First-principles data

- Fe₄HfSc in F4̄3m, (110) biaxial strain, ε = +3%: DFT (PBEsol) (remark: doubtful) strain energy per atom 20.23 meV per atom
- AsTe in Fm3̄m, (111) biaxial strain, ε = -0.5%: DFT (PBE) strain energy per atom 0.165 meV per atom, average in-plane stress (tensile positive) -0.256 GPa
- ordered Sn₀.₅Ge₀.₂₅Si₀.₂₅ in C2/m, (100) biaxial strain, ε∥ = +4.5%, ε⊥ = 0: DFT (PBE) strain energy per atom 40.15 meV per atom, average in-plane stress (tensile positive) 4.484 GPa
- ClCuGaP in I2₁2₁2₁, (100) biaxial strain, ε = +2%: PET-OMAD-S+D3(BJ) (machine-learned potential) strain energy per atom 3.112 meV per atom, average in-plane stress (tensile positive) 1.244 GPa
- BrClCs₂I₄Sn in I4mm, (001) biaxial strain, ε = +1.5%: DFT (PBEsol) strain energy per atom 0.851 meV per atom, average in-plane stress (tensile positive) 0.228 GPa
- ordered In₀.₅Al₀.₅As₀.₅Sb₀.₅ in Pmm2, (100) biaxial strain, ε = -3%: DFT (PBE) strain energy per atom 17.81 meV per atom, average in-plane stress (tensile positive) -3.124 GPa
- AsBi₄ITe₄ in C2/m, (100) biaxial strain, ε = +2%: PET-OMat-S+D3(BJ) (machine-learned potential) strain energy per atom 3.657 meV per atom, average in-plane stress (tensile positive) 0.897 GPa
- In3Ga5N8 in Pm, +1% biaxial strain in the (001) plane: GFN1-xTB (tight binding) strain energy per atom 1.546 meV per atom, average in-plane stress (tensile positive) 1.676 GPa
- 8H-SZn in P6₃mc, -1.5% [0001] uniaxial strain: SevenNet-0 (machine-learned potential) strain energy per atom 1.479 meV per atom, axial stress under uniaxial loading (tensile positive) -1.541 GPa
- InLaPtSi₂ in Pmm2, +2% [100] uniaxial strain: DFT (LDA) (remark: doubtful: it includes the strain energy of another functional's geometry) strain energy per atom 5.513 meV per atom
- Ti4Si3Ge in P2/m, +1% biaxial strain in the (001) plane: PET-OMat-S (machine-learned potential) strain energy per atom 1.453 meV per atom, average in-plane stress (tensile positive) 1.475 GPa
- zinc-blende Sn₀.₅Ge₀.₅, shear strain of +2.25% between the [110] and [001] directions: MACE-MPA-0 (machine-learned potential) strain energy per atom 1.105 meV per atom, shear stress 0.549 GPa
- ordered Sn₀.₃₇₅Si₀.₁₂₅Ge₀.₅ in P3m1, (112̄0) biaxial strain, ε = -0.5%: GFN1-xTB (tight binding) strain energy per atom 0.195 meV per atom, average in-plane stress (tensile positive) -0.308 GPa
- Ta10Ge5Si in Fmm2, +2.4% biaxial strain in the (001) plane: MACE-MPA-0 (machine-learned potential) strain energy per atom 22.43 meV per atom, average in-plane stress (tensile positive) 8.666 GPa
- MgTl₃ in P6₃/mmc, +3% strain along [112̄0], no Poisson relaxation: DFT (LDA) strain energy per atom 1.519 meV per atom, axial stress under uniaxial loading (tensile positive) 1.248 GPa
- AlH₆La in R3̄m, (0001) biaxial strain, ε = +1%: MACE-MPA-0+D3(BJ) (machine-learned potential) strain energy per atom 0.889 meV per atom, average in-plane stress (tensile positive) 1.470 GPa
- Al₂As₅B₂Ga in Imm2, -1% [100] uniaxial strain: DFT (PBEsol) strain energy per atom 0.895 meV per atom, axial stress under uniaxial loading (tensile positive) -1.537 GPa
- TaNbP2 in Imm2, +1.5% shear strain between [010] and [001]: LAK strain energy per atom 1.115 meV per atom, shear stress 1.513 GPa
- Cu₂GaO₄Sc in P3̄m1, -0.8% [0001] uniaxial strain: MACE-MPA-0 (machine-learned potential) strain energy per atom 0.714 meV per atom, axial stress under uniaxial loading (tensile positive) -2.294 GPa
- CN₂Ta₃ in Amm2, (010) biaxial strain, ε = +1.5%: DFT (PBE) strain energy per atom 9.519 meV per atom, average in-plane stress (tensile positive) 8.524 GPa
- CdZnS2 in P3m1, -1% biaxial strain in the (0001) plane: WC strain energy per atom 1.760 meV per atom, average in-plane stress (tensile positive) -1.165 GPa
- famatinite Ga₀.₇₅Al₀.₂₅As, (100) biaxial strain, ε = +1%: DFT (PBEsol) strain energy per atom 1.489 meV per atom, average in-plane stress (tensile positive) 1.075 GPa
- ordered Zn₀.₅Hg₀.₅Se₀.₅Te₀.₅ in Pmm2, (001) biaxial strain, ε = +1.5%: PET-MAD-S 1.6+D3(BJ) (machine-learned potential) strain energy per atom 1.936 meV per atom, average in-plane stress (tensile positive) 0.723 GPa
- GePdPt₃Si₃ in Pm, (001) biaxial strain, ε = +0.8%: PET-MAD-S 1.6 (machine-learned potential) strain energy per atom 1.312 meV per atom, average in-plane stress (tensile positive) 1.761 GPa
- AuCuSn₂ in P3̄m1, -3.6% [0001] uniaxial strain: PET-OMAD-S (machine-learned potential) strain energy per atom 10.13 meV per atom, axial stress under uniaxial loading (tensile positive) -4.881 GPa
- Cl₁₀CoCs₆Zn in I4̄2m, -2.4% strain along [110], no Poisson relaxation: PET-OMat-S (machine-learned potential) strain energy per atom 1.225 meV per atom, axial stress under uniaxial loading (tensile positive) -0.467 GPa
- BiIn3O6 in R3, -1.2% biaxial strain in the (11-20) plane: DFT (PBE) strain energy per atom 2.620 meV per atom, average in-plane stress (tensile positive) -2.285 GPa
- AsCdHgI in R3m, (112̄0) biaxial strain, ε = +0.75%: MACE-MPA-0 (machine-learned potential) strain energy per atom 0.589 meV per atom, average in-plane stress (tensile positive) 0.356 GPa
- tetragonal BaO₃Ti, (100) biaxial strain, ε = +2.4%: DFT (PBEsol) strain energy per atom 9.882 meV per atom, average in-plane stress (tensile positive) 4.823 GPa
- h-BN in P63/mmc, -1.6% uniaxial strain along [11-20]: GFN1-xTB (tight binding) strain energy per atom 5.838 meV per atom, axial stress under uniaxial loading (tensile positive) -12.85 GPa
- ordered Mg₀.₇₅Zn₀.₂₅O in Pm3̄m, +1% strain along [110], no Poisson relaxation: PET-OMat-S (machine-learned potential) strain energy per atom 0.880 meV per atom, axial stress under uniaxial loading (tensile positive) 2.877 GPa
- B3 BeS, +0.75% [001] uniaxial strain: DFT (LDA) strain energy per atom 0.280 meV per atom, axial stress under uniaxial loading (tensile positive) 0.975 GPa